Calculated properties

HSE gives the (001) surface of V2Al3 [P4132] (11.6 Å film) a density of states within about 0.2 eV of the Fermi energy of 0.409 states/eV per atom.
SevenNet-l3i5 (machine-learned potential) gives a neutral O vacancy (next to 2 Bi and 2 Sc) in orthorhombic LaSc<sub>2</sub>BiO<sub>6</sub> (lanthanum scandium bismuth oxide) [No. 25] (supercell size: 30 atoms, reference: pure elements) a formation enthalpy of 4.3 eV.
HSE gives the (010) face of orthorhombic TiNbMo<sub>4</sub> intermetallic [No. 65] (slab thickness = 14.3 Å) (remark: doubtful) a density of states within about 0.2 eV of the Fermi energy of 0.912 states/eV per atom.
GGA-PBEsol gives a Mo-on-Sc substitution (8-fold site) in hexagonal Sc<sub>5</sub>Ge<sub>3</sub> (scandium germanide) [No. 193] (1/20 substitution) a density of states within about 0.4 eV of the Fermi energy of 0.687 states/eV per atom.
r²SCAN predicts that a (001)-oriented film of La<sub>5</sub>RuTe<sub>4</sub> (lanthanum ruthenium telluride) (thickness: approx. 10 Å, indexing: ordered cell, substitution: Fe for outermost Ru) has a work function Φ of 3.2 eV.
rev-vdW-DF2 gives a B-on-C substitution (site 3 of 3) in rhombohedral Ta<sub>6</sub>C<sub>3</sub>N [No. 146] (1/12 substitution) a density of states within about 0.4 eV of the Fermi energy of 0.396 states/eV per atom.
r2SCAN+D3(BJ) predicts that a two-dimensional (2D) nanosheet of bulk Janus 2H-MoSSe (number of layers: 3) (remark: doubtful: the gap is so narrow that the bands may be inverted) has a hole conductivity effective mass (directional harmonic mean) of 1.203 m₀.
GGA-PBEsol predicts that SrHfP2 [R3m] has a softest optical mode frequency at q = 0 (negative if unstable) of 95.54 1/cm.
r²SCAN gives a Bi-on-Ni substitution (6-fold site) in hexagonal Ni<sub>2</sub>Mo<sub>3</sub>O<sub>8</sub> (nickel molybdenum oxide) [No. 186] (1/4 substitution) (remark: doubtful: the cells may differ in a second way, such as a distortion that only some of them made, so their differences needn't come from the stated change) a largest atomic spin magnetic moment of 1.657 Bohr magnetons.
r²SCAN predicts that an Au-on-Pt substitution in tetragonal HfRhPtZn intermetallic [No. 119] (1/8 substitution) has a cell length a of 4.129 Å, a c of 7.322 Å, a ⟨d⟩ from the doped site to its 12 NNs of 2.832 Å and a volume change per atom of 0.403 %.
MS-PBEl predicts that the (11-20) surface of GeSi6C [R3m] (7.4 Å film) (remark: doubtful: it includes the strain energy of another functional's geometry) has an E<sub>surf</sub> of 1.3 J/m².
PBEsol+DMFT gives triclinic Cr<sub>3</sub>AgO<sub>8</sub> (chromium silver oxide) [No. 2] a highest long-lived on-site d-electron moment in the paramagnetic (PM) phase of 2.818 Bohr magnetons and a largest instantaneous d-shell magnetic moment of 3.002 Bohr magnetons.